ScYGdSbO7 in Imma | r2SCAN shifted to the HSE06 gap | refractive index n along [100] at λ = 589 nm 2.00 | index of refraction along b at a wavelength of 589 nm 1.99 | real part of the refractive index for E ∥ c at 589 nm 1.99
ScZrNiRu in Pmmm | r²SCAN | Ru 4d orbital occupancy per atom 7.5 | occupied Ru 4d band center relative to the Fermi level -2.53 eV
CoV3P6O24 in P1 | r2SCAN+U | me* at 16° from the (100) plane normal 9.6 m0 | me* at 21° from [011] 10 m0 | me* at 16° from [11−1] 11 m0
Ag3SbI2Cl6 in C2/m | r2SCAN+rVV10 | volume per atom 27.1 Å³ per atom
Na6Zn(SO4)4·2H2O in P-1 | r²SCAN | shortest H–O bond length 0.98 Å | shortest S–O bond length 1.47 Å | shortest Zn–O bond length 2.02 Å | shortest Na–O bond length 2.34 Å
Gd2LiCsO4 in Cmcm | r²SCAN | n-type DOS effective mass 0.90 m0 | Nc at 300 K 2.1e+19 cm⁻³ | ΔE to next CB (same spin) 0.15 eV | effective mass of holes 5.6 m0 | hole DOS effective mass 6.4 m0 | effective density of states in the valence band at 300 K 4e+20 cm⁻³
LiMgVF6 in P42nm | r2SCAN+U | mean Bader charge on lithium atoms 0.92 e | mean Bader charge on magnesium atoms 1.80 e | mean Bader charge on vanadium atoms 2.14 e | mean Bader charge on fluorine atoms -0.81 e
PdO2 in R-3m | r2SCAN+rVV10 | effective mass of electrons in the (001) plane 0.84 m0 | me* along c 0.96 m0
Zr3Hf3ScN8 in R-3m | r²SCAN | N(EF) 0.13 per eV per atom
InAu2CaBa in I-4m2 | r²SCAN | Bader volume averaged over Ba sites 28.8 Å^3 | Bader volume averaged over Ca sites 14.6 Å^3 | Bader volume averaged over Au sites 33.5 Å^3 | Bader volume averaged over In sites 29.8 Å^3
LaCu6Au6 in Immm | r²SCAN | N(EF) 0.31 per eV per atom
Cr3Zn2MgO8 in R-3m | r2SCAN+U | ħω_p 0.70 eV | vF,rms 1.18 ×10⁵ m/s | ρ·λ 124 ×10⁻¹⁶ Ω m² | smallest intraband plasma frequency 0.68 eV | maximum Drude plasma frequency 0.71 eV | ρ × λ (best axis) 121 ×10⁻¹⁶ Ω m²
CdCo3N in Pm-3m | r²SCAN | local magnetic moment on Co 1.25 μB | local magnetic moment on Cd -0.06 μB | local magnetic moment on N 0.12 μB
PdCsCl3 in Ibam | r2SCAN+rVV10 shifted to the HSE06 gap | direct absorption onset at α = 1 μm⁻¹ 3.34 eV | computed offset of the absorption onset above the band gap 0.27 eV | direct absorption onset at α = 10 μm⁻¹ 3.81 eV | direct contribution to the absorption coefficient at 589 nm 0.00 per μm | ideal PCE at 0.5 μm absorber thickness (direct transitions only) 1.9 %
C17H10F5FeNO in P21 | r2SCAN+rVV10 shifted to the HSE06 gap | refractive index in the long-wavelength limit 1.83 | ion-clamped dielectric constant 3.35 | n(589 nm) 1.90 | long-wavelength birefringence 0.180 | Δn(589 nm) 0.259 | Abbe value 14
Al8Ir4Fe3 in Pm-3m | r²SCAN | mean Bader charge on iron atoms -0.76 e | mean Bader charge on iridium atoms -3.68 e | mean Bader charge on aluminum atoms 2.13 e
LuCaF5 in C2/c | r2SCAN shifted to the HSE06 gap | refractive index in the long-wavelength limit 1.54 | ion-clamped dielectric constant 2.36 | n(589 nm) 1.54 | long-wavelength birefringence 0.025 | Δn(589 nm) 0.026 | Abbe value 110
Ti3ZnLa2O10 in I-4m2 | r²SCAN | in-plane (ab) hole effective mass 1.8 m0 | mh* (∥ c) 9.6 m0
Ta2HfSe4S2 in Pm | r2SCAN+rVV10 | Hf 5d orbital occupancy per atom 2.7 | Ta 5d orbital occupancy per atom 3.8 | Se 4p orbital occupancy per atom 4.3 | occupied Se 4p band center relative to the Fermi level -2.99 eV | S 3p orbital occupancy per atom 4.5 | occupied S 3p band center relative to the Fermi level -3.27 eV
PtSr in P63/mmc | r²SCAN | elastic shear modulus 26.4 GPa | Young's modulus (Y) 69.5 GPa | ν 0.31 | calculated density 8.53 g/cm3 | bulk modulus (K) 60.3 GPa | universal anisotropy factor AU 0.21
ScPdLaS3 in P21/m | r²SCAN | S 3p orbital occupancy per atom 4.7 | occupied S 3p band center relative to the Fermi level -4.05 eV
In2Cu2PdCoZr2 in P-4m2 | r²SCAN | mean Bader charge on zirconium atoms 1.50 e | mean Bader charge on cobalt atoms -0.71 e | mean Bader charge on palladium atoms -1.14 e | mean Bader charge on copper atoms -0.58 e | mean Bader charge on indium atoms 0.01 e
Cu2V3N in P4132 | r²SCAN | electric field gradient Vzz at V 6.81 ×10²¹ V/m² | (Vxx − Vyy)/Vzz at the V site 0.54 | absolute value of the nuclear quadrupole coupling constant of vanadium 8.56 MHz | highest pure quadrupole resonance frequency of vanadium 1.78 MHz | electric field gradient Vzz at Cu -0.27 ×10²¹ V/m² | (Vxx − Vyy)/Vzz at the Cu site 0.00
Y2HfSe5 in Pnma | HSE06 | computed energy band gap 1.63 eV